First-principles data

SrRu2Ge2 (Fddd, orthorhombic) was studied in DFT-r2SCAN, where its Ru 4d PDOS per atom integrated over occupied states equals 7.6, its Ru 4d-band center vs. EF (occupied states) equals -2.08 eV, its Ge 4s PDOS per atom integrated over occupied states equals 1.4, its Ge 4s-band center vs. EF (occupied states) equals -8.85 eV, its Ge 4p PDOS per atom integrated over occupied states equals 2.8 and its Ge 4p-band center vs. EF (occupied states) equals -3.06 eV.
Sr3Pd8Pt (R-3m) was studied in DFT-r2SCAN, where its Pd 4d PDOS per atom integrated over occupied states equals 9.5, its Pd 4d-band center vs. EF (occupied states) equals -2.47 eV, its Pt 5d PDOS per atom integrated over occupied states equals 9.2 and its Pt 5d-band center vs. EF (occupied states) equals -2.87 eV.
Within DFT-r2SCAN, Ba4Mg3 (I4/mmm, tetragonal) is found to have a Ba 5p PDOS per atom integrated over occupied states of 6.0 and a Ba 5p-band center vs. EF (occupied states) of -14.57 eV.
HfFe6P4 (P-6m2, hexagonal) was studied in DFT-r2SCAN, where its Hf 5d PDOS per atom integrated over occupied states equals 3.2, its Hf 5d-band center vs. EF (occupied states) equals -3.68 eV, its Fe 3d PDOS per atom integrated over occupied states equals 6.9, its Fe 3d-band center vs. EF (occupied states) equals -2.45 eV, its P 3p PDOS per atom integrated over occupied states equals 3.7 and its P 3p-band center vs. EF (occupied states) equals -5.46 eV.
Within r2SCAN+rVV10, K2ZrBr4Cl2 (C2/m, monoclinic) is found to have a K 3p PDOS per atom integrated over occupied states of 6.0, a centre of gravity of the occupied K 3p states with respect to the top of the valence band of -12.12 eV, a Zr 4d PDOS per atom integrated over occupied states of 2.5, a Br 4p PDOS per atom integrated over occupied states of 5.5, a centre of gravity of the occupied Br 4p states with respect to the top of the valence band of -1.35 eV and a Cl 3p PDOS per atom integrated over occupied states of 5.5.
Within DFT-r2SCAN, YPdCuSn (F-43m, cubic) is found to have a Sn 5s PDOS per atom integrated over occupied states of 1.3, a Sn 5s-band center vs. EF (occupied states) of -7.98 eV, a Sn 5p PDOS per atom integrated over occupied states of 3.1 and a Sn 5p-band center vs. EF (occupied states) of -3.08 eV.
Within DFT-r2SCAN, MgCd3(SeO3)4 (P-1, triclinic) is found to have a Cd 4d PDOS per atom integrated over occupied states of 9.9, a centre of gravity of the occupied Cd 4d states with respect to the top of the valence band of -6.26 eV, a Se 4p PDOS per atom integrated over occupied states of 2.1, a centre of gravity of the occupied Se 4p states with respect to the top of the valence band of -4.56 eV, an O 2p PDOS per atom integrated over occupied states of 5.0 and a centre of gravity of the occupied O 2p states with respect to the top of the valence band of -2.54 eV.
LaRu4Ge6 (I-42m, tetragonal) was studied in DFT-r2SCAN, where its La 5d PDOS per atom integrated over occupied states equals 2.1, its La 5d-band center vs. EF (occupied states) equals -2.78 eV, its La 4f PDOS per atom integrated over occupied states equals 0.2, its La 4f-band center vs. EF (occupied states) equals -1.48 eV, its Ru 4d PDOS per atom integrated over occupied states equals 7.4 and its Ru 4d-band center vs. EF (occupied states) equals -2.35 eV.